Relaxed structures from a DFT study of interstitial H near the interface of pseudomorphic Al0.5Ga0.5N on GaN(0001)

They can include metastable forms and reference structures, such as a clean host or a free molecule. Learned potentials proposed many of the starting structures, and made any amorphous part.

A periodic cell (Al80Ga240HN320, charge -1), relaxed in HSE06:
641
Lattice="12.7344 11.0283 0 -12.7344 11.0283 0 0 0 25.6158" pbc="T T T"
N -0.002 1.837 0.712
N -4.777 4.594 0.681
N -1.593 4.598 0.716
N 1.589 4.597 0.667
N 4.778 4.598 0.716
N -6.368 7.35 0.681
N -3.181 7.353 0.726
N -0.007 7.355 0.673
N 3.189 7.357 0.717
N 6.363 7.351 0.681
N -11.141 10.108 0.716
N -7.961 10.102 0.673
N -4.773 10.11 0.724
N -1.595 10.11 0.68
N 1.593 10.112 0.724
N 4.773 10.11 0.68
N 7.959 10.11 0.724
N 11.139 10.102 0.673
N -9.551 12.863 0.667
N -6.361 12.87 0.717
N -3.185 12.867 0.68
N 0.001 12.869 0.726
N 3.18 12.867 0.681
N 6.367 12.869 0.725
N 9.543 12.868 0.673
N -4.78 15.622 0.681
N -1.591 15.626 0.727
N 1.589 15.624 0.682
N 4.777 15.626 0.727
N -3.184 18.38 0.725
N -0.003 18.381 0.682
N 3.185 18.383 0.727
Ga -3.185 3.674 1.339
Ga 0.004 3.679 1.337
Ga 3.178 3.673 1.324
Ga -4.779 6.429 1.338
Ga 1.586 6.436 1.321
Ga -6.373 9.187 1.335
Ga -0.006 9.188 1.335
Ga 3.188 9.193 1.348
Ga 6.361 9.186 1.337
Ga 9.555 9.193 1.349
Ga -11.138 11.95 1.338
Ga -7.959 11.941 1.322
Ga -1.598 11.946 1.336
Ga 4.77 11.946 1.336
Ga 11.131 11.941 1.321
Ga -4.771 11.951 1.349
Ga 1.596 11.951 1.35
Ga 7.963 11.951 1.349
Ga -3.191 14.703 1.338
Ga 3.178 14.704 1.337
Ga -4.783 17.458 1.338
Ga 1.586 17.462 1.338
Ga -0.004 20.22 1.339
Ga -1.586 6.432 1.352
Ga 4.778 6.432 1.352
Ga -9.549 9.197 1.353
Ga -3.179 9.192 1.35
Ga -6.368 14.708 1.352
Ga 0.004 14.709 1.351
Ga 6.374 14.709 1.351
Ga -1.588 17.467 1.351
Ga 4.78 17.467 1.351
N -3.179 3.675 3.297
N 0.002 3.676 3.279
N 3.18 3.674 3.271
N -4.775 6.43 3.297
N -1.587 6.428 3.306
N 4.772 6.428 3.305
N 1.589 6.452 3.268
N -9.553 9.197 3.306
N -6.366 9.185 3.294
N -3.18 9.189 3.305
N -0.004 9.194 3.293
N 3.185 9.196 3.301
N 6.361 9.187 3.296
N 9.547 9.188 3.302
N -11.142 11.95 3.279
N -7.944 11.936 3.268
N -4.769 11.947 3.302
N -1.593 11.949 3.296
N 4.771 11.949 3.296
N 7.955 11.947 3.302
N 11.122 11.936 3.268
N 1.593 11.951 3.304
N -6.373 14.705 3.306
N -3.189 14.706 3.297
N 0.001 14.708 3.305
N 3.181 14.706 3.297
N 6.37 14.708 3.306
N -4.782 17.458 3.297
N -1.59 17.466 3.306
N 1.589 17.464 3.297
N 4.776 17.466 3.306
N 0 20.223 3.298
Ga -0.015 1.83 3.903
Ga -4.767 4.593 3.94
Ga 1.592 4.61 3.907
Ga -3.179 7.346 3.936
Ga 6.36 7.347 3.939
Ga -6.363 7.351 3.938
Ga 0.002 7.354 3.934
Ga 3.18 7.353 3.931
Ga -7.956 10.11 3.935
Ga -4.775 10.107 3.933
Ga -1.591 10.111 3.936
Ga 1.59 10.11 3.933
Ga 4.775 10.111 3.936
Ga 7.955 10.107 3.933
Ga 11.14 10.11 3.935
Ga -9.538 12.859 3.907
Ga -6.369 12.863 3.931
Ga -3.183 12.868 3.937
Ga -0.002 12.868 3.933
Ga 3.183 12.869 3.937
Ga 6.365 12.867 3.933
Ga 9.551 12.864 3.934
Ga -4.784 15.622 3.94
Ga -1.596 15.626 3.934
Ga 1.592 15.629 3.937
Ga 4.776 15.626 3.934
Ga -3.19 18.378 3.934
Ga 0.001 18.39 3.94
Ga 3.181 18.388 3.937
Ga -1.575 4.584 3.955
Ga 4.755 4.584 3.955
Ga -11.144 10.13 3.955
N -0.075 1.795 5.82
N 1.592 4.679 5.822
N -9.479 12.824 5.823
N -4.767 4.591 5.896
N -1.558 4.574 5.909
N 4.739 4.574 5.909
N -6.361 7.345 5.895
N -3.177 7.346 5.895
N 6.358 7.346 5.896
N -0.008 7.371 5.891
N 3.19 7.371 5.889
N -11.144 10.148 5.909
N -7.947 10.092 5.891
N -4.771 10.105 5.892
N -1.594 10.116 5.894
N 1.59 10.115 5.892
N 4.776 10.116 5.894
N 7.951 10.105 5.892
N 11.128 10.092 5.891
N -6.348 12.862 5.889
N -3.178 12.869 5.894
N 0 12.87 5.893
N 3.181 12.871 5.894
N 6.36 12.869 5.892
N 9.529 12.863 5.891
N -4.786 15.62 5.896
N -1.595 15.626 5.893
N 1.591 15.628 5.895
N 4.776 15.626 5.893
N -3.192 18.373 5.893
N 0 18.389 5.897
N 3.181 18.388 5.895
Ga -3.158 3.674 6.527
Ga -4.768 6.428 6.527
Ga -1.579 6.411 6.526
Ga 4.76 6.411 6.526
Ga 1.591 6.454 6.511
Ga -9.564 9.212 6.526
Ga -6.363 9.184 6.527
Ga -3.18 9.184 6.525
Ga -0.003 9.196 6.527
Ga 3.185 9.196 6.526
Ga 6.361 9.185 6.526
Ga 9.544 9.183 6.526
Ga -7.942 11.936 6.511
Ga -4.77 11.946 6.526
Ga 7.95 11.946 6.526
Ga 11.123 11.936 6.511
Ga -1.591 11.951 6.527
Ga 1.59 11.95 6.526
Ga 4.773 11.951 6.527
Ga -6.394 14.702 6.526
Ga -3.19 14.707 6.526
Ga -0.002 14.708 6.526
Ga 3.184 14.709 6.526
Ga 6.372 14.707 6.525
Ga -4.784 17.456 6.527
Ga -1.593 17.467 6.525
Ga 1.591 17.47 6.527
Ga 4.773 17.467 6.526
Ga 0.01 20.241 6.527
Ga 0.105 3.613 6.558
Ga 3.077 3.615 6.558
Ga -11.144 12.07 6.558
H 1.589 2.756 7.21
N -3.196 3.678 8.489
N -0.045 3.701 8.545
N 3.225 3.701 8.541
N -4.778 6.434 8.487
N -1.6 6.442 8.491
N 1.591 6.433 8.479
N 4.78 6.442 8.491
N -9.548 9.18 8.491
N -6.367 9.19 8.486
N -3.186 9.194 8.487
N -0.001 9.192 8.486
N 3.182 9.192 8.489
N 6.367 9.194 8.485
N 9.548 9.19 8.489
N -11.144 11.897 8.545
N -7.961 11.948 8.479
N -4.776 11.948 8.488
N -1.592 11.948 8.486
N 1.59 11.948 8.488
N 4.773 11.948 8.486
N 7.956 11.948 8.488
N 11.142 11.948 8.479
N -6.358 14.706 8.491
N -3.181 14.704 8.485
N -0.001 14.704 8.487
N 3.182 14.704 8.485
N 6.362 14.703 8.487
N -4.776 17.462 8.487
N -1.595 17.458 8.487
N 1.591 17.459 8.487
N 4.776 17.458 8.487
N -0.006 20.208 8.489
Ga 0.008 1.843 9.118
Ga -4.779 4.595 9.116
Ga -1.614 4.606 9.136
Ga 1.591 4.583 9.116
Ga 4.793 4.606 9.136
Ga 0.001 7.348 9.113
Ga 3.18 7.347 9.116
Ga -6.368 7.353 9.117
Ga -3.187 7.356 9.119
Ga 6.368 7.357 9.116
Ga -11.145 10.085 9.136
Ga -7.963 10.114 9.113
Ga -4.779 10.11 9.118
Ga -1.592 10.11 9.117
Ga 1.589 10.108 9.119
Ga 4.775 10.11 9.117
Ga 7.958 10.11 9.118
Ga 11.146 10.114 9.113
Ga -9.562 12.873 9.116
Ga -6.375 12.867 9.116
Ga -3.185 12.867 9.117
Ga -0.002 12.866 9.12
Ga 3.183 12.867 9.117
Ga 6.366 12.866 9.119
Ga 9.556 12.868 9.113
Ga -4.772 15.623 9.116
Ga -1.594 15.622 9.119
Ga 1.591 15.624 9.117
Ga 4.773 15.622 9.119
Ga -3.186 18.38 9.119
Ga -0.003 18.378 9.116
Ga 3.184 18.377 9.119
N -0.007 1.835 11.091
N -4.779 4.597 11.078
N -1.609 4.602 11.103
N 1.592 4.6 11.086
N 4.784 4.601 11.102
N -6.367 7.353 11.077
N -3.19 7.354 11.083
N 0 7.355 11.077
N 3.18 7.352 11.082
N 6.37 7.357 11.078
N -11.147 10.092 11.103
N -7.958 10.109 11.077
N -4.78 10.109 11.082
N -1.591 10.111 11.076
N 1.588 10.109 11.082
N 4.776 10.111 11.076
N 7.955 10.109 11.082
N 11.143 10.109 11.077
N -9.548 12.866 11.086
N -6.37 12.866 11.082
N -3.182 12.868 11.076
N -0.004 12.865 11.082
N 3.184 12.868 11.076
N 6.362 12.865 11.082
N 9.55 12.868 11.077
N -4.77 15.625 11.078
N -1.595 15.62 11.082
N 1.592 15.623 11.076
N 4.77 15.62 11.082
N -3.187 18.379 11.082
N -0.001 18.377 11.077
N 3.181 18.374 11.083
Ga -3.192 3.675 11.722
Ga -0.003 3.679 11.701
Ga 3.183 3.677 11.712
Ga -4.78 6.432 11.717
Ga -1.594 6.439 11.711
Ga 1.588 6.431 11.716
Ga 4.778 6.439 11.711
Ga -9.548 9.187 11.711
Ga -6.372 9.19 11.715
Ga -3.185 9.193 11.706
Ga -0.004 9.188 11.716
Ga 3.184 9.191 11.705
Ga 6.365 9.191 11.717
Ga 9.552 9.192 11.704
Ga -11.142 11.944 11.701
Ga -7.964 11.946 11.716
Ga -4.776 11.949 11.705
Ga -1.596 11.946 11.717
Ga 1.592 11.948 11.706
Ga 4.772 11.946 11.717
Ga 7.961 11.949 11.705
Ga 11.14 11.946 11.716
Ga -6.362 14.705 11.711
Ga -3.186 14.703 11.717
Ga 0.001 14.705 11.706
Ga 3.179 14.703 11.717
Ga 6.366 14.705 11.706
Ga -4.779 17.46 11.717
Ga -1.592 17.461 11.706
Ga 1.588 17.46 11.717
Ga 4.776 17.461 11.706
Ga -0.007 20.213 11.722
N -3.219 3.658 13.692
N 0.028 3.695 13.664
N 3.154 3.66 13.688
N -4.807 6.416 13.687
N 1.56 6.419 13.689
N -1.563 6.455 13.668
N 4.806 6.455 13.668
N -9.519 9.205 13.668
N -6.398 9.172 13.686
N -3.154 9.21 13.663
N -0.031 9.175 13.686
N 3.213 9.21 13.662
N 6.336 9.174 13.687
N 9.579 9.208 13.663
N -7.988 11.929 13.689
N -1.623 11.931 13.686
N 4.743 11.931 13.686
N 11.109 11.929 13.689
N -11.113 11.963 13.664
N -4.745 11.965 13.662
N 1.621 11.966 13.663
N 7.987 11.965 13.663
N -6.334 14.721 13.668
N -3.214 14.687 13.687
N 0.03 14.722 13.663
N 3.152 14.687 13.687
N 6.395 14.722 13.663
N -4.807 17.444 13.687
N 1.56 17.443 13.687
N -1.563 17.478 13.663
N 4.805 17.478 13.663
N -0.034 20.198 13.692
Ga 0.002 1.84 14.274
Al -4.779 4.595 14.267
Ga -1.591 4.597 14.276
Al 1.59 4.595 14.262
Ga 4.777 4.597 14.276
Al -6.37 7.352 14.265
Ga -3.183 7.355 14.28
Al -0.002 7.353 14.266
Ga 3.184 7.355 14.279
Al 6.366 7.353 14.267
Ga -11.141 10.11 14.276
Al -7.96 10.109 14.267
Ga -4.774 10.111 14.278
Al -1.594 10.109 14.265
Ga 1.593 10.111 14.278
Al 4.773 10.109 14.265
Ga 7.96 10.111 14.278
Al 11.139 10.109 14.266
Al -9.553 12.866 14.262
Ga -6.366 12.867 14.279
Al -3.186 12.866 14.265
Ga 0.001 12.868 14.279
Al 3.181 12.866 14.266
Ga 6.368 12.868 14.278
Al 9.548 12.865 14.266
Al -4.776 15.623 14.267
Ga -1.59 15.624 14.279
Al 1.589 15.623 14.266
Ga 4.776 15.624 14.279
Ga -3.182 18.382 14.278
Al -0.003 18.379 14.267
Ga 3.185 18.38 14.28
N 0.027 1.855 16.237
N -4.81 4.577 16.164
N -1.565 4.613 16.238
N 1.558 4.578 16.161
N 4.804 4.613 16.238
N -6.401 7.334 16.163
N -0.034 7.336 16.164
N 6.335 7.335 16.164
N -3.157 7.37 16.239
N 3.212 7.371 16.239
N -11.115 10.125 16.238
N -7.992 10.09 16.164
N -4.748 10.126 16.238
N -1.625 10.092 16.163
N 1.62 10.127 16.238
N 4.742 10.092 16.163
N 7.987 10.126 16.238
N 11.108 10.09 16.164
N -9.584 12.848 16.161
N -3.216 12.848 16.163
N 3.15 12.848 16.163
N 9.516 12.848 16.164
N -6.338 12.883 16.239
N 0.028 12.883 16.238
N 6.394 12.883 16.238
N -4.807 15.606 16.164
N -1.563 15.64 16.239
N 1.558 15.604 16.163
N 4.803 15.64 16.239
N -3.155 18.397 16.238
N -0.033 18.36 16.164
N 3.211 18.396 16.239
Ga -3.194 3.672 16.803
Al 0.004 3.68 16.797
Ga 3.174 3.671 16.801
Ga -4.786 6.429 16.805
Al -1.588 6.437 16.799
Ga 1.582 6.428 16.803
Al 4.78 6.437 16.799
Al -9.547 9.193 16.799
Ga -6.377 9.185 16.805
Al -3.179 9.194 16.8
Ga -0.01 9.186 16.805
Al 3.188 9.194 16.8
Ga 6.357 9.186 16.805
Al 9.555 9.194 16.801
Ga -7.969 11.943 16.803
Ga -1.602 11.943 16.805
Ga 4.765 11.943 16.805
Ga 11.133 11.943 16.803
Al -11.138 11.95 16.797
Al -4.771 11.951 16.801
Al 1.596 11.951 16.801
Al 7.963 11.951 16.801
Al -6.363 14.708 16.799
Ga -3.193 14.699 16.805
Al 0.004 14.708 16.802
Ga 3.173 14.699 16.806
Al 6.371 14.708 16.801
Ga -4.785 17.457 16.805
Al -1.588 17.464 16.801
Ga 1.582 17.456 16.806
Al 4.78 17.464 16.801
Ga -0.01 20.213 16.803
N 0.033 3.696 18.692
N -1.559 6.454 18.694
N 4.809 6.454 18.694
N -9.517 9.209 18.694
N -3.15 9.211 18.695
N 3.217 9.212 18.695
N 9.583 9.21 18.695
N -11.109 11.967 18.692
N -4.741 11.967 18.695
N 1.625 11.968 18.696
N 7.991 11.967 18.695
N -6.333 14.725 18.694
N 0.034 14.725 18.696
N 6.4 14.724 18.696
N -1.559 17.481 18.696
N 4.809 17.481 18.696
N -3.217 3.658 18.763
N 3.151 3.658 18.762
N -4.808 6.415 18.765
N 1.559 6.416 18.763
N -6.399 9.172 18.765
N -0.032 9.174 18.764
N 6.334 9.173 18.764
N -7.991 11.929 18.763
N -1.624 11.93 18.765
N 4.743 11.93 18.765
N 11.109 11.929 18.763
N -3.215 14.686 18.765
N 3.151 14.687 18.765
N -4.807 17.444 18.765
N 1.559 17.443 18.765
N -0.033 20.2 18.764
Ga 0.007 1.843 19.33
Al -4.782 4.592 19.332
Ga -1.585 4.601 19.33
Al 1.585 4.593 19.329
Ga 4.783 4.601 19.33
Al -6.374 7.349 19.333
Al -0.007 7.35 19.331
Al 6.361 7.35 19.332
Ga -3.176 7.358 19.333
Ga 3.191 7.358 19.332
Ga -11.135 10.114 19.331
Al -7.965 10.106 19.331
Ga -4.768 10.114 19.334
Al -1.598 10.107 19.333
Ga 1.599 10.115 19.334
Al 4.769 10.107 19.333
Ga 7.966 10.114 19.333
Al 11.136 10.106 19.331
Al -9.557 12.863 19.329
Ga -6.359 12.872 19.332
Al -3.19 12.864 19.333
Ga 0.008 12.872 19.335
Al 3.177 12.864 19.334
Ga 6.374 12.872 19.334
Al 9.544 12.863 19.331
Al -4.781 15.621 19.332
Ga -1.584 15.629 19.335
Al 1.585 15.62 19.334
Ga 4.783 15.629 19.335
Ga -3.176 18.385 19.334
Al -0.007 18.377 19.333
Ga 3.191 18.385 19.333
N -4.812 4.576 21.224
N 1.556 4.576 21.221
N -6.403 7.332 21.225
N -0.036 7.334 21.223
N 6.332 7.333 21.224
N -7.994 10.088 21.223
N -1.628 10.09 21.225
N 4.74 10.09 21.225
N 11.106 10.088 21.223
N -9.586 12.846 21.221
N -3.219 12.847 21.225
N 3.148 12.847 21.226
N 9.514 12.846 21.223
N -4.81 15.604 21.224
N 1.556 15.603 21.227
N -0.036 18.359 21.224
N 0.029 1.856 21.29
N -1.563 4.614 21.291
N 4.806 4.614 21.291
N -3.155 7.371 21.293
N 3.214 7.372 21.292
N -11.113 10.126 21.291
N -4.745 10.127 21.294
N 1.622 10.129 21.294
N 7.988 10.127 21.294
N -6.336 12.884 21.292
N 0.03 12.885 21.296
N 6.396 12.885 21.295
N -1.562 15.641 21.296
N 4.805 15.641 21.296
N -3.154 18.398 21.295
N 3.213 18.397 21.294
Ga -3.195 3.671 21.861
Al 0.004 3.68 21.86
Ga 3.173 3.671 21.858
Ga -4.786 6.428 21.864
Al -1.588 6.437 21.862
Ga 1.581 6.429 21.86
Al 4.78 6.437 21.862
Al -9.546 9.193 21.862
Ga -6.377 9.185 21.863
Al -3.179 9.194 21.865
Ga -0.011 9.186 21.863
Al 3.188 9.195 21.864
Ga 6.356 9.185 21.864
Al 9.555 9.193 21.864
Ga -7.969 11.942 21.86
Ga -1.602 11.942 21.864
Ga 4.765 11.942 21.864
Ga 11.131 11.942 21.86
Al -11.138 11.95 21.86
Al -4.77 11.951 21.864
Al 1.596 11.951 21.866
Al 7.963 11.951 21.864
Al -6.362 14.708 21.862
Ga -3.194 14.699 21.865
Al 0.005 14.708 21.867
Ga 3.173 14.699 21.866
Al 6.372 14.708 21.866
Ga -4.786 17.456 21.864
Al -1.587 17.465 21.866
Ga 1.581 17.456 21.865
Al 4.78 17.465 21.866
Ga -0.011 20.213 21.861
N -3.219 3.657 23.817
N 0.034 3.697 23.752
N 3.15 3.657 23.814
N -4.809 6.414 23.822
N 1.557 6.417 23.816
N -1.558 6.455 23.754
N 4.811 6.455 23.754
N -9.516 9.21 23.755
N -6.4 9.17 23.82
N -3.148 9.211 23.759
N -0.035 9.173 23.819
N 3.219 9.213 23.757
N 6.332 9.171 23.821
N 9.584 9.21 23.757
N -7.991 11.927 23.816
N -1.626 11.929 23.822
N 4.74 11.929 23.822
N 11.106 11.927 23.816
N -11.108 11.967 23.752
N -4.739 11.968 23.757
N 1.627 11.969 23.76
N 7.992 11.968 23.757
N -6.331 14.726 23.755
N -3.218 14.686 23.822
N 0.035 14.726 23.761
N 3.149 14.686 23.823
N 6.402 14.726 23.76
N -4.81 17.442 23.821
N 1.557 17.443 23.823
N -1.557 17.482 23.76
N 4.81 17.482 23.76
N -0.035 20.198 23.817
Ga 0.004 1.841 24.382
Al -4.778 4.593 24.399
Ga -1.587 4.599 24.385
Al 1.587 4.594 24.39
Ga 4.781 4.599 24.385
Al -6.37 7.35 24.399
Ga -3.178 7.355 24.391
Al -0.006 7.352 24.394
Ga 3.19 7.357 24.386
Al 6.362 7.35 24.399
Ga -11.138 10.112 24.385
Al -7.963 10.105 24.394
Ga -4.77 10.113 24.39
Al -1.596 10.108 24.399
Ga 1.597 10.113 24.389
Al 4.771 10.108 24.398
Ga 7.963 10.113 24.39
Al 11.138 10.105 24.394
Al -9.554 12.864 24.39
Ga -6.361 12.871 24.386
Al -3.188 12.865 24.399
Ga 0.005 12.871 24.391
Al 3.179 12.866 24.4
Ga 6.372 12.871 24.391
Al 9.545 12.866 24.394
Al -4.781 15.622 24.399
Ga -1.588 15.628 24.392
Al 1.588 15.623 24.401
Ga 4.781 15.628 24.392
Ga -3.18 18.384 24.391
Al -0.004 18.38 24.4
Ga 3.189 18.385 24.392
